HSE06 hybrid DFT predicts that Vac_V (q = 0) in Al2VTi (space group P4/mmm) (supercell size: 36 atoms, reference: pure elements) (remark: doubtful: it includes the strain energy of another functional's geometry) has a formation energy of 2.00 eV.
GGA-PBEsol gives Zn_Cd (q = 0) (6-fold site) in Sn2ZnCd3O8 (space group Imm2) (supercell size: 28 atoms, reference: pure elements) a formation energy of -0.75 eV.
r2SCAN+rVV10 predicts that V_O (q = 0) (site 6 of 8) in ZnCdMg2O4 (space group Pm) (supercell size: 64 atoms, reference: pure elements) has a formation energy of 4.82 eV.
SevenNet-0 (machine-learned potential) gives a neutral S vacancy (site 3 of 3) in Ba2HfS4 (space group P21/m) (28-atom cell, from the pure elements) a formation energy of 2.49 eV.
GGA-PBEsol predicts that a neutral Sr vacancy in Sr2ZnGa4Al3 (space group P-4m2) (30-atom cell, from the pure elements) has a formation energy of 3.14 eV.
GGA-PBEsol predicts that a neutral K vacancy (14-fold site) in K3Au3As2 (space group R-3m) (32-atom cell, from the pure elements) has a formation energy of 1.85 eV.
rVV10 gives H_i (q = 0) in InYSe3 (space group P3m1) (supercell size: 35 atoms, reference: pure elements) (remark: doubtful) a formation energy of 1.11 eV.
HSE06 hybrid DFT gives V_O (q = 0) (site 3 of 4) in ZnGd2O4 (space group C2/m) (supercell size: 28 atoms, reference: pure elements) (remark: doubtful: it includes the strain energy of another functional's geometry) a formation energy of 4.32 eV.
PET-OMat-S (machine-learned potential) gives a neutral Sb-on-Zn antisite in Cs2K2ZnSb2 (space group R-3m) (28-atom cell, from the pure elements) a formation energy of 0.63 eV.
MACE-MPA-0 (machine-learned potential) gives a neutral Co-on-Ta antisite in TiTaCo2Al4 (space group Pmm2) (32-atom cell, from the pure elements) a formation energy of -0.36 eV.
HSE06 hybrid DFT gives Na_Li (q = 0) in SrLi2Na2P2 (space group R-3m) (supercell size: 49 atoms, reference: pure elements) (remark: doubtful: it includes the strain energy of another functional's geometry) a formation energy of 0.84 eV.
DFT-LDA predicts that a neutral In interstitial in Au9AgIn2 (space group P4/mmm) (24-atom cell, from the pure elements) (remark: doubtful: it includes the strain energy of another functional's geometry) has a formation energy of 2.63 eV.
r2SCAN meta-GGA predicts that a neutral Sc vacancy in ScZrZn2 (space group Fm-3m) (32-atom cell, from the pure elements) has a formation energy of 2.53 eV.
PET-MAD-S 1.6 (machine-learned potential) predicts that V_Ga (q = 0) (5-fold site) in Ga2Cu2Y (space group P4/nmm) (supercell size: 30 atoms, reference: pure elements) has a formation energy of 1.98 eV.
r2SCAN meta-GGA predicts that V_Sb (q = 0) (site 2 of 2) in Al4PAsSb2 (space group I-4) (supercell size: 40 atoms, reference: pure elements) has a formation energy of 4.16 eV.
GGA-PBEsol predicts that C_i (q = 0) in PdRhLaSbAs (space group P4/nmm) (supercell size: 30 atoms, reference: pure elements) has a formation energy of 2.99 eV.
HSE06 hybrid DFT predicts that V_Y (q = 0) (14-fold site) in SnNi2Y5 (space group Fmmm) (supercell size: 32 atoms, reference: pure elements) (remark: doubtful: it includes the strain energy of another functional's geometry) has a formation energy of 1.14 eV.
rev-vdW-DF2 predicts that V_S (q = 0) (site 3 of 3) in Sn3TiS4Te4 (space group Cm) (supercell size: 24 atoms, reference: pure elements) (remark: doubtful: it includes the strain energy of another functional's geometry) has a formation energy of 0.38 eV.
SevenNet-l3i5 (machine-learned potential) predicts that V_O (q = 0) (next to 2 Ti) in barium titanate (BaTiO3) (space group Pm) (supercell size: 30 atoms, reference: pure elements) (remark: doubtful: the cell, or its vacuum, may be too small for this result) has a formation energy of 5.20 eV.
SCAN+rVV10 gives Ag_Au (q = 0) in AgAuYCa (space group F-43m) (supercell size: 32 atoms, reference: pure elements) (remark: doubtful: it includes the strain energy of another functional's geometry) a formation energy of 1.31 eV.
HSE06 hybrid DFT predicts that V_Pd (q = 0) in In2PdPtBa (space group P4/nmm) (supercell size: 30 atoms, reference: pure elements) (remark: doubtful: it includes the strain energy of another functional's geometry) has a formation energy of 1.27 eV.
HSE06 hybrid DFT predicts that V_Cd (q = 0) (site 5 of 6) in Cd6SSe3Te2 (space group Pm) (supercell size: 24 atoms, reference: pure elements) (remark: doubtful: it includes the strain energy of another functional's geometry) has a formation energy of 4.06 eV.
PET-OMat-S (machine-learned potential) gives V_Ca (q = 0) in Al4Ga3MgCa2 (space group P-4m2) (supercell size: 30 atoms, reference: pure elements) a formation energy of 2.23 eV.
AM05 gives a neutral Bi-on-In antisite in MgInBi (space group F-43m) (24-atom cell, from the pure elements) (remark: doubtful: it includes the strain energy of another functional's geometry) a formation energy of 0.50 eV.